crystal & system & functional & remark & result \\
\hline
germanium–selenium neutral-atom pair in isolation & lowest electronic state found, head-on collision, by centre-of-mass energy & scalar-relativistic r2SCAN & not checked against measurements & r$_{min}$ at 1 eV 1.638 Å; r$_{min}$ at 3 eV 1.588 Å; r$_{min}$ at 10 eV 1.467 Å; r$_{min}$ at 30 eV 1.283 Å; r$_{min}$ at 100 eV 1.029 Å; r$_{min}$ at 300 eV 0.808 Å \\
chromium–arsenic neutral-atom pair in isolation & lowest electronic state found, head-on collision, by centre-of-mass energy & scalar-relativistic r2SCAN & not checked against measurements & r$_{min}$ at 1 eV 1.762 Å; r$_{min}$ at 3 eV 1.669 Å; r$_{min}$ at 10 eV 1.494 Å; r$_{min}$ at 30 eV 1.274 Å; r$_{min}$ at 100 eV 1.012 Å; r$_{min}$ at 300 eV 0.776 Å \\
silicon–tantalum neutral-atom pair in isolation & lowest electronic state found, head-on collision, by centre-of-mass energy & scalar-relativistic Hartree-Fock & not checked against measurements; lacks spin-orbit coupling, which matters here & r$_{min}$ at 1 eV 1.940 Å; r$_{min}$ at 3 eV 1.804 Å; r$_{min}$ at 10 eV 1.578 Å; r$_{min}$ at 30 eV 1.326 Å; r$_{min}$ at 100 eV 1.045 Å \\
an isolated pair of neutral Rb and Pd atoms & lowest electronic state found, head-on collision, by centre-of-mass energy & scalar-relativistic Hartree-Fock & not checked against measurements & r$_{min}$ at 1000 eV 0.666 Å; r$_{min}$ at 3000 eV 0.4718 Å \\